{"formula": "acetylacetone (enol) adsorbed on dried amorphous SiO2, with strained, exposed Si and 1.4 free OH per nm²", "case": "coverage 0.69 per nm², intact", "xc": "r2SCAN+rVV10", "remark": "this method missed its lab check; one small patch, and a learned potential made the glass; the surface is metastable, as it has a lower form; at best metastable, as a reacted form is lower in r2SCAN+rVV10", "adsorption energy (negative if bound) [eV]": -1.80}
{"formula": "cyclo[CH2CH2CH2CHCH]* on Mo(321)", "xc": "optB88-vdW//rev-vdW-DF2", "remark": "the same calculation in rev-vdW-DF2 missed its lab check", "adsorption energy E_ads (negative = bound) [eV]": -1.86, "E_form using CH4 gas and H2 gas as references [eV]": 2.94}
{"formula": "CF2 on the fully Si–CH3 terminated Si(111) surface", "case": "coverage 0.87 per nm², intact", "xc": "r2SCAN+rVV10", "remark": "not checked against measurements; at best metastable, as a reacted form is lower in r2SCAN+rVV10", "adsorption energy (negative if bound) [eV]": -0.16}
{"formula": "N2O on the bare rhodium (111) surface", "case": "coverage 1.01 per nm², intact", "xc": "r2SCAN+rVV10", "remark": "this method missed its lab check; at best metastable, as a reacted form is lower in r2SCAN+rVV10", "adsorption energy (negative if bound) [eV]": -0.72}
{"formula": "AlMe2Cl on clean Au(111)", "case": "coverage 0.86 per nm², intact", "xc": "vdW-DF2", "remark": "the same calculation in r2SCAN+rVV10 missed its lab check; the real surface's reconstruction is left out; counts from the monomer, though the vapour can be largely dimers", "adsorption energy (negative if bound) [eV]": -0.58}
{"formula": "Hf(NMe2)4 adsorbed on bare anatase TiO2(101)", "case": "coverage 0.52 per nm², intact", "xc": "r2SCAN+rVV10 in VASP", "remark": "not checked against measurements; partly dissociated, with a bond stretched by over 18%", "adsorption energy (negative if bound) [eV]": -3.66}
{"formula": "iPrOH adsorbed on β-Si3N4(0001) with 6.0 F and 6.0 NH per nm²", "case": "coverage 0.67 per nm², intact", "xc": "r2SCAN+rVV10", "remark": "not checked against measurements", "adsorption energy (negative if bound) [eV]": -0.63}
{"formula": "MoCl5 adsorbed on bare W(110)", "case": "coverage 0.88 per nm², intact", "xc": "rev-vdW-DF2", "remark": "the same calculation in r2SCAN+rVV10 missed its lab check; at best metastable, as a reacted form is lower in r2SCAN+rVV10", "adsorption energy (negative if bound) [eV]": -6.02}
{"formula": "B2H6 precursor or reactant on a fluorinated monoclinic ZrO2(-111) surface with 18.0 fluorine atoms per nm²", "case": "coverage 0.75 per nm², intact", "xc": "HSE06-D3//r2SCAN+rVV10", "remark": "not checked against measurements; the surface is metastable, as it has a lower form", "adsorption energy (negative if bound) [eV]": -0.42}
{"formula": "NH2 on fluorinated cubic bixbyite Y2O3(111) with F_br at 3.1 nm⁻²", "case": "coverage 0.52 per nm², intact", "xc": "rev-vdW-DF2//r2SCAN+rVV10", "remark": "not checked against measurements", "adsorption energy (negative if bound) [eV]": -0.94}
{"formula": "SiMe3(OMe) adsorbed on amorphous HfO2 with 6.7 OH per nm²", "case": "coverage 0.84 per nm², intact", "xc": "rev-vdW-DF2//r2SCAN+rVV10", "remark": "not checked against measurements; one small patch, and a learned potential made the glass", "adsorption energy (negative if bound) [eV]": -1.05}
{"formula": "Si(NCO)4-adsorbed hydroxylated α-Al2O3 (0001) surface, 15.3 bridging OH groups/nm²", "case": "coverage 0.73 per nm², intact", "xc": "HSE06-D3//r2SCAN+rVV10", "remark": "not checked against measurements", "adsorption energy (negative if bound) [eV]": -1.04}
{"formula": "Al(acac)(CH3)2(ads) on RhAl(110) terminated by a mixed Al/Rh layer", "case": "acac: acetylacetonate", "xc": "rev-vdW-DF2", "remark": "this method missed its lab check", "adsorption energy E_ads (negative = bound) [eV]": -1.53, "ΔEf [Al(s), CH4(g), H2O(g), H2(g) reference] [eV]": 3.14}
{"formula": "SiO on Ru(0001)", "xc": "RPBE//rev-vdW-DF2", "remark": "the same calculation in rev-vdW-DF2 missed its lab check", "adsorption energy E_ads (negative = bound) [eV]": -2.14, "ΔE_form with H2O, SiH4 and H2 gases as the energy reference [eV]": -0.79}
{"formula": "PH3 on clean Ge(100)-p(2×2) with buckled dimers", "case": "coverage 0.78 per nm², intact", "xc": "RPA+rSE@PBEsol//r2SCAN+rVV10", "remark": "not checked against measurements", "adsorption energy (negative if bound) [eV]": -0.89}
{"formula": "NH3 adsorbate on the Si termination of hexagonal MoSi2(10-11)", "xc": "optB88-vdW//rev-vdW-DF2", "remark": "the same calculation in rev-vdW-DF2 missed its lab check", "adsorption energy E_ads (negative = bound) [eV]": -0.91}